First-principles data

compound & symmetry & system & method & remark & result \\
\hline
BaCu$_8$P$_4$ & I4/m, tetragonal & r²SCAN geometry & HSE06 + Boltzmann transport with a constant relaxation time & the same calculation in r2SCAN missed its lab check on Hall coefficients for a constant mean free path; so anisotropic that a polycrystal's value can lie far from the mean & low-field ordinary Hall constant at 295 K for a field applied along the a direction (positive if hole-like) 3.43 ×10⁻¹⁰ m³/C; ordinary weak-field Hall coefficient at 295 K with the field along the c axis (negative for electron-like carriers) 11.4 ×10⁻¹⁰ m³/C; directionally averaged low-field Hall coefficient R$_0$ at T = 295 K 6.08 ×10⁻¹⁰ m³/C \\
non-crystalline InGaZnO$_4$ & - & In atom (neighbours O at 2.02, 2.05, 2.12 and 2.22 Å; nearest metal Zn at 3.28 Å; 3.05 Å from the defect) at an O vacancy (charge +2; the missing O was bonded to 3 In and 1 Ga; nearest metals In at 2.1 Å, Ga at 2.3 Å, In at 2.5 Å, In at 3.0 Å and Ga at 3.3 Å) & r2SCAN & not checked against measurements; a learned potential made the glass; includes a lasting rearrangement of the glass; without the cell's charged background, about 0.2 eV higher per unit of positive charge; with the core hole its sign may differ & initial-state In 1s binding energy relative to the average for indium in the defect-free film 0.52 eV; initial-state contribution to the In 1s binding energy shift, referenced to the same atom with no defect present 0.63 eV \\
Al$_2$O$_3$ on the Ga-terminated (001) face of GaAs & - & Al atom (bonded to 6 O at 1.80 to 2.19 Å; 2.0 Å into the amorphous Al2O3 from the interface) in a stack & HSE06 & one small model of the interface & ground-state IAO charge of Al 1.27 e \\
amorphous Ga2O3 & - & Ga atom (bonded to 5 O; 2.99 Å from the defect) at interstitial H (charge +1; as a hydroxyl; nearest metals Ga at 2.2 Å, Ga at 2.3 Å, Ga at 2.6 Å, Ga at 2.9 Å and Ga at 2.9 Å) & LAK on r2SCAN geometries & such values missed their lab check; a learned potential made the glass; includes a lasting rearrangement of the glass & ⁷¹Ga C_Q -20.8 MHz \\